compound	case	theory	remark	result
formation of RuH(CH₃)(CO)₄ from Ru(CO)₄ and CH₄ by gas-phase oxidative addition	-	transition-state theory with Eckart tunneling on ωB97M-V//ωB97X-D3(BJ)	this method missed its lab check on rates; may be far slower at low pressure	log10 of the reaction probability per collision (100 °C, high-pressure limit) -10.7; log10 of the reaction probability per collision (200 °C, high-pressure limit) -9.3; log10 of the reaction probability per collision (300 °C, high-pressure limit) -8.4; log10 of the reaction probability per collision (400 °C, high-pressure limit) -7.7
gas-phase reaction Hf(CH3)2Cp2 + HOSiH2OSiH2OH → Hf(OSiH2OSiH2OH)(CH3)2Cp + CpH	second reactant: a molecular model of a pair of neighbouring silanols; surface modeled: silica	transition-state theory with Eckart tunneling on ωB97M-V//ωB97X-D3(BJ)	not checked against measurements; a proton relay through the neighboring OH wasn't searched, and can be far lower; another of the model's groups binds in the highest saddle, which may lie too low; part of the path wasn't followed, so the barrier may be higher	log10 of the reaction probability per collision (100 °C, high-pressure limit) -14.0; log10 of the reaction probability per collision (200 °C, high-pressure limit) -12.7; log10 of the reaction probability per collision (300 °C, high-pressure limit) -11.9; log10 of the reaction probability per collision (400 °C, high-pressure limit) -11.2
clean TiN(100)	reaction [C5H7O2]* + Mo(C6H6)2 → [C5H7O2]Mo(C6H6)* + C6H6 at a full inhibitor layer of acetylacetone (enol) (bound by Hacac → C5H7O2* + ½ H2; 3.4 per nm²), 1.78 nm² cell, gas at 10 Pa	transition-state theory on r²SCAN+rVV10	not checked against measurements; a higher saddle may lie on the way; a spectator ligand has slipped on or left its metal; a structure isn't fully relaxed; an unconfirmed saddle; with estimated vibrations	log10 of the reaction probability per collision (250 °C) -37.0
amorphous Al2O3 with 7.2 OH per nm²	reaction MoF6 → MoF5* + F* at a full inhibitor layer of bis(dimethylamino)dimethylsilane (bound by SiMe2(NMe2)2 + H* → SiC4H12N* + C2H7N; 1.8 per nm²), 1.11 nm² cell, gas at 10 Pa	transition-state theory on r²SCAN+rVV10	not checked against measurements; from a constrained structure, not a true saddle; one patch of a glass that a learned potential made; other bonds change too; the slab has a lower form; the top may be a constrained point on the way into the layer; with estimated vibrations	log10 of the reaction probability per collision (400 °C) -2.1
bare W(110) surface	reaction Mo(MeCp)(CO)2(NO) → O* + C8H7MoNO2* (Mo(MeCp)(CO)2(NO) = dicarbonyl(methylcyclopentadienyl)(nitrosyl)molybdenum) at a full inhibitor layer of bis(dimethylamino)dimethylsilane (bound by SiMe2(NMe2)2 → SiC4H12N* + C2H6N*; 1.3 per nm²), less one molecule per cell,, 1.48 nm² cell, gas at 10 Pa	transition-state theory on optB88-vdW//r²SCAN+rVV10	not checked against measurements; an upper limit; with estimated vibrations	log10 of the reaction probability per collision (250 °C) 0.0
the gas-phase protolysis Ga(CH3)3 + H2O2 → Ga(CH3)2(OOH) + CH4	-	transition-state theory with Eckart tunneling on ωB97M-V//ωB97X-D3(BJ)	this method missed its lab check on rates	log10 of the reaction probability per collision (100 °C, high-pressure limit) -9.3; log10 of the reaction probability per collision (200 °C, high-pressure limit) -8.4; log10 of the reaction probability per collision (300 °C, high-pressure limit) -7.7; log10 of the reaction probability per collision (400 °C, high-pressure limit) -7.2
non-crystalline TiO₂ with 4.1 surface OH groups per square nanometer	reaction [C4H9S]* + Ti(NMe2)4 → NMe2* + [C4H9S]Ti(NMe2)3 (Ti(NMe2)4 = tetrakis(dimethylamido)titanium) at a full inhibitor layer of butanethiol (bound by BuSH + OH* → C4H9S* + H2O; 2.7 per nm²), 1.46 nm² cell, gas at 10 Pa	transition-state theory on rev-vdW-DF2//r²SCAN+rVV10	not checked against measurements; no saddle was found; one patch of a glass that a learned potential made; the products lie above the transition state; with estimated vibrations	log10 of the reaction probability per collision (250 °C) -2.6
the gas-phase protolysis Rh(CH2CHCH2)3 + (CH3)3CNH2 → Rh((CH3)3CNH)(CH2CHCH2)2 + CH3CHCH2	-	transition-state theory with Eckart tunneling on ωB97M-V//ωB97X-D3(BJ)	this method missed its lab check on rates	log10 of the reaction probability per collision (100 °C, high-pressure limit) -19.5; log10 of the reaction probability per collision (200 °C, high-pressure limit) -16.9; log10 of the reaction probability per collision (300 °C, high-pressure limit) -15.2; log10 of the reaction probability per collision (400 °C, high-pressure limit) -14.0
gas-phase silylation reaction NbI₅ + SiH₄ → Nb(SiH₃)I₄ + HI	-	transition-state theory with Eckart tunneling on ωB97M-V//ωB97X-D3(BJ)	not checked against measurements	log10 of the reaction probability per collision (100 °C, high-pressure limit) -16.8; log10 of the reaction probability per collision (200 °C, high-pressure limit) -14.1; log10 of the reaction probability per collision (300 °C, high-pressure limit) -12.4; log10 of the reaction probability per collision (400 °C, high-pressure limit) -11.1
bare Mo(110) surface	reaction HfCp2Cl2 → Hf(C5H5)2Cl* + Cl* (HfCp2Cl2 = dichlorobis(cyclopentadienyl)hafnium), 1.12 nm² cell, gas at 10 Pa	transition-state theory on r²SCAN+rVV10	this method missed its lab check on sticking probabilities; an upper limit; no saddle was found; with estimated vibrations	log10 of the reaction probability per collision (250 °C) 0.0
vapor-phase conversion of TaCl₅ to Ta(N(CH₃)₂)Cl₄ by protonolysis with HN(CH₃)₂ (byproduct HCl)	-	transition-state theory with Eckart tunneling on ωB97M-V//ωB97X-D3(BJ)	this method missed its lab check on rates; the pair may be trapped as a complex	log10 of the reaction probability per collision (100 °C, high-pressure limit) -10.1; log10 of the reaction probability per collision (200 °C, high-pressure limit) -9.1; log10 of the reaction probability per collision (300 °C, high-pressure limit) -8.3; log10 of the reaction probability per collision (400 °C, high-pressure limit) -7.8
the gas-phase reaction Si(OCH3)3(CH2CH2CH3) + C6H5OH → Si(OCH3)2(OC6H5)(CH2CH2CH3) + CH3OH	second reactant: a molecular model of a phenolic hydroxyl; surface modeled: an oxidised carbon mask, or a resist	transition-state theory with Eckart tunneling on ωB97M-V//ωB97X-D3(BJ)	not checked against measurements	log10 of the reaction probability per collision (100 °C, high-pressure limit) -19.4; log10 of the reaction probability per collision (200 °C, high-pressure limit) -16.9; log10 of the reaction probability per collision (300 °C, high-pressure limit) -15.2; log10 of the reaction probability per collision (400 °C, high-pressure limit) -14.1
bare Ru(0001) surface	reaction Hf(NO3)4 → HfN4O12* (with its ring open) at a full inhibitor layer of bis(dimethylamino)dimethylsilane (bound by SiMe2(NMe2)2 → SiC6H17N2* + ½ H2; 1.9 per nm²), less one molecule per cell,, 1.57 nm² cell, gas at 10 Pa	transition-state theory on optB88-vdW//r²SCAN+rVV10	not checked against measurements; an upper limit; with estimated vibrations	log10 of the reaction probability per collision (250 °C) 0.0
hydroxylated monoclinic ZrO2(-111), with 4.5 bridging OH per nm²	reaction O-H* + Hf(OtBu)4 → O-Hf(OtBu)3* + tBuOH (Hf(OtBu)4 = tetrakis(tert-butoxo)hafnium), 1.33 nm² cell, gas at 10 Pa	transition-state theory on r²SCAN+rVV10	this method missed its lab check on sticking probabilities	log10 of the reaction probability per collision (250 °C) 0.0
gas-phase addition pathway from MoO₂F₂ + SiH₄ to Mo(SiH₃O)(OH)F₂	-	transition-state theory with Eckart tunneling on ωB97M-V//ωB97X-D3(BJ)	not checked against measurements; needs a change of spin, so may be far slower; may be far slower at low pressure; a path in another spin may be far faster	log10 of the reaction probability per collision (100 °C, singlet path, high-pressure limit) -28.2; log10 of the reaction probability per collision (200 °C, singlet path, high-pressure limit) -23.3; log10 of the reaction probability per collision (300 °C, singlet path, high-pressure limit) -19.9; log10 of the reaction probability per collision (400 °C, singlet path, high-pressure limit) -17.6
amorphous Si₂N₂O with surface coverages of 1.7 nm⁻² for NH₂, 3.4 nm⁻² for OH and 3.4 nm⁻² for NH	reaction O-H* + SiHCl3 → O-SiHCl2* + HCl, 1.18 nm² cell, gas at 10 Pa	transition-state theory on optB88-vdW//r²SCAN+rVV10	r2SCAN+rVV10 missed its lab check on sticking probabilities; its edge-sharing tetrahedra may be unusually reactive; one patch of a glass that a learned potential made; the slab has a lower form	log10 of the reaction probability per collision (250 °C) -3.1
non-crystalline Ta₂O₅ with 4.7 surface OH groups per square nanometer	reaction MoCl5 → MoCl4* + Cl* (with one of the surface's O pulled off it and onto the Mo in the product's settled form), 1.27 nm² cell, gas at 10 Pa	transition-state theory on rev-vdW-DF2//r²SCAN+rVV10	this method missed its lab check on sticking probabilities; a higher saddle may lie on the way; an upper limit; no saddle was found; one patch of a glass that a learned potential made; other bonds change too; the slab has a lower form	log10 of the reaction probability per collision (250 °C) 0.0
gas-phase silylation reaction TaF₅ + Si₂Cl₆ → Ta(SiCl₃)F₄ + SiCl₃F	-	transition-state theory with Eckart tunneling on ωB97M-V//ωB97X-D3(BJ)	not checked against measurements	log10 of the reaction probability per collision (100 °C, high-pressure limit) -22.9; log10 of the reaction probability per collision (200 °C, high-pressure limit) -19.3; log10 of the reaction probability per collision (300 °C, high-pressure limit) -16.9; log10 of the reaction probability per collision (400 °C, high-pressure limit) -15.2
amorphous HfO₂ with 6.7 × 10¹⁴ F atoms/cm²	reaction F* + BuSH → SBu* + HF (BuSH = butanethiol), 1.19 nm² cell, gas at 10 Pa	transition-state theory on ωB97M-V//r²SCAN+rVV10	r2SCAN+rVV10 missed its lab check on sticking probabilities; one patch of a glass that a learned potential made; the slab has a lower form	log10 of the reaction probability per collision (250 °C) -7.7
gas-phase ligand exchange Ru(C2H5)Cp(CO)2 + SiH2Cl2 → RuHCp(CO)2 + SiHCl2CH2CH3	-	transition-state theory with Eckart tunneling on ωB97M-V//ωB97X-D3(BJ)	not checked against measurements; part of the path wasn't followed, so the barrier may be higher	log10 of the reaction probability per collision (100 °C, high-pressure limit) -30.6; log10 of the reaction probability per collision (200 °C, high-pressure limit) -25.5; log10 of the reaction probability per collision (300 °C, high-pressure limit) -22.1; log10 of the reaction probability per collision (400 °C, high-pressure limit) -19.7
gas-phase reaction HCl + Si(OCH3)(OSiH3)3 → CH3OH + SiCl(OSiH3)3	second reactant: a molecular model of a methoxy group; surface modeled: silica	transition-state theory with Eckart tunneling on ωB97M-V//ωB97X-D3(BJ)	not checked against measurements	log10 of the reaction probability per collision (100 °C, high-pressure limit) -15.8; log10 of the reaction probability per collision (200 °C, high-pressure limit) -13.6; log10 of the reaction probability per collision (300 °C, high-pressure limit) -12.2; log10 of the reaction probability per collision (400 °C, high-pressure limit) -11.1
the gas-phase reaction C6H5NH2 + SiH(OSiH3)3 → H2 + Si(OSiH3)3(NHC6H5)	second reactant: a molecular model of a hydride; surface modeled: silica	transition-state theory with Eckart tunneling on ωB97M-V//ωB97X-D3(BJ)	not checked against measurements	log10 of the reaction probability per collision (100 °C, high-pressure limit) -27.3; log10 of the reaction probability per collision (200 °C, high-pressure limit) -23.2; log10 of the reaction probability per collision (300 °C, high-pressure limit) -20.4; log10 of the reaction probability per collision (400 °C, high-pressure limit) -18.5
the gas-phase ligand exchange TiI4 + SiH3N(CH3)2 → Ti(N(CH3)2)I3 + SiH3I	-	transition-state theory with Eckart tunneling on ωB97M-V//ωB97X-D3(BJ)	not checked against measurements	log10 of the reaction probability per collision (100 °C, high-pressure limit) -14.2; log10 of the reaction probability per collision (200 °C, high-pressure limit) -12.5; log10 of the reaction probability per collision (300 °C, high-pressure limit) -11.4; log10 of the reaction probability per collision (400 °C, high-pressure limit) -10.5
gas-phase addition pathway from MoOCl₃ + SiH₄ to MoH(SiH₃O)Cl₃	-	transition-state theory with Eckart tunneling on ωB97M-V//ωB97X-D3(BJ)	not checked against measurements; may be far slower at low pressure	log10 of the reaction probability per collision (100 °C, high-pressure limit) -14.8; log10 of the reaction probability per collision (200 °C, high-pressure limit) -12.7; log10 of the reaction probability per collision (300 °C, high-pressure limit) -11.3; log10 of the reaction probability per collision (400 °C, high-pressure limit) -10.2
the gas-phase ligand exchange RhCp(CO)2 + AlH3 → RhH(CO)2 + AlH2Cp	-	transition-state theory with Eckart tunneling on ωB97M-V//ωB97X-D3(BJ)	not checked against measurements; in ωB97M-V at 300 °C it's limited by the products' separation, so only an upper bound; part of the path wasn't followed, so the barrier may be higher; overstated, as the saddle lies below the reactants	log10 of the reaction probability per collision (100 °C, high-pressure limit) -10.2; log10 of the reaction probability per collision (200 °C, high-pressure limit) -7.6; log10 of the reaction probability per collision (300 °C, high-pressure limit) -5.9; log10 of the reaction probability per collision (400 °C, high-pressure limit) -5.1
gas-phase reaction Si(CH3)3(OCH3) + cyclo[NHSiH2NHSiH2] → Si(CH3)3(NHSiH2NHSiH2OCH3)	second reactant: a molecular model of a silazane ring of two Si; surface modeled: silicon nitride	transition-state theory with Eckart tunneling on ωB97M-V//ωB97X-D3(BJ)	not checked against measurements; a structure keeps a stray imaginary mode	log10 of the reaction probability per collision (100 °C, high-pressure limit) -14.6; log10 of the reaction probability per collision (200 °C, high-pressure limit) -13.2; log10 of the reaction probability per collision (300 °C, high-pressure limit) -12.2; log10 of the reaction probability per collision (400 °C, high-pressure limit) -11.5
amorphous Si₃N₄ with surface densities of 4.3 NH₂ and 4.3 NH per nm²	reaction [C5H7O2]* + Hf(OtBu)4 → OtBu* + [C5H7O2]Hf(OtBu)3 (Hf(OtBu)4 = tetrakis(tert-butoxo)hafnium) at a full inhibitor layer of acetylacetone (enol) (bound by Hacac + NH2* → C5H7O2* + NH3; 3.4 per nm²), 1.16 nm² cell, gas at 10 Pa	transition-state theory on optB88-vdW//r²SCAN+rVV10	not checked against measurements; from a constrained structure, not a true saddle; its edge-sharing tetrahedra may be unusually reactive; one patch of a glass that a learned potential made; the slab has a lower form; with estimated vibrations	log10 of the reaction probability per collision (250 °C) -67.5
gas-phase reaction Hf(CH3)2Cp2 + cyclo[CH2SiH2CH2SiH2] → Hf(CH2SiH2CH2SiH2(cyclo[CHCHCHCHCH]))(CH3)2Cp	second reactant: a molecular model of a carbosilane ring of two Si; surface modeled: a low-k organosilicate	transition-state theory with Eckart tunneling on ωB97M-V//ωB97X-D3(BJ)	not checked against measurements; another of the model's groups binds in the highest saddle, which may lie too low; part of the path wasn't followed, so the barrier may be higher	log10 of the reaction probability per collision (100 °C, high-pressure limit) -36.3; log10 of the reaction probability per collision (200 °C, high-pressure limit) -30.0; log10 of the reaction probability per collision (300 °C, high-pressure limit) -25.9; log10 of the reaction probability per collision (400 °C, high-pressure limit) -23.0
amorphous MoO₃ with an OH density of 4.1 nm⁻², as a model of native Mo oxide	reaction O-H* + Hf(NEtMe)4 → O-Hf(NEtMe)3* + HNEtMe (Hf(NEtMe)4 = tetrakis(ethylmethylamido)hafnium), 1.46 nm² cell, gas at 10 Pa	transition-state theory on HSE06-D3(BJ)//r²SCAN+rVV10	r2SCAN+rVV10 missed its lab check on sticking probabilities; an upper limit; no saddle was found; one patch of a glass that a learned potential made	log10 of the reaction probability per collision (250 °C) 0.0
gas-phase silylation Rh(acac)(cod) + Si2H6 → Rh(SiH3)(cod) + SiH3OC(CH3)(CHC(CH3)(O))	acac: acetylacetonate, cod: 1,5-cyclooctadiene	transition-state theory with Eckart tunneling on ωB97M-V//ωB97X-D3(BJ)	not checked against measurements; a far lower saddle may exist	log10 of the reaction probability per collision (100 °C, high-pressure limit) -12.4; log10 of the reaction probability per collision (200 °C, high-pressure limit) -11.0; log10 of the reaction probability per collision (300 °C, high-pressure limit) -10.1; log10 of the reaction probability per collision (400 °C, high-pressure limit) -9.4
non-crystalline SiO₂ with 4.1 surface OH groups per square nanometer	reaction O-H* + Ru(acac)3 → O-Ru(acac)2* + Hacac (Ru(acac)3 = tris(acetylacetonato)ruthenium) at a full inhibitor layer of (dimethylamino)trimethylsilane (bound by SiMe3(NMe2) + H* → SiC3H9* + C2H7N; 2.8 per nm²), 1.45 nm² cell, gas at 10 Pa	transition-state theory on rev-vdW-DF2//r²SCAN+rVV10	not checked against measurements; from a constrained structure, not a true saddle; one patch of a glass that a learned potential made; the slab has a lower form; with estimated vibrations	log10 of the reaction probability per collision (250 °C) -41.2
gas-phase abstraction reaction of O atoms with SiH₂Cl₂ to give SiHCl₂ and OH	-	transition-state theory with Eckart tunneling on ωB97M-V//ωB97X-D3(BJ)	-	log10 of the reaction probability per collision (100 °C, high-pressure limit) -2.9; log10 of the reaction probability per collision (200 °C, high-pressure limit) -2.8; log10 of the reaction probability per collision (300 °C, high-pressure limit) -2.7; log10 of the reaction probability per collision (400 °C, high-pressure limit) -2.6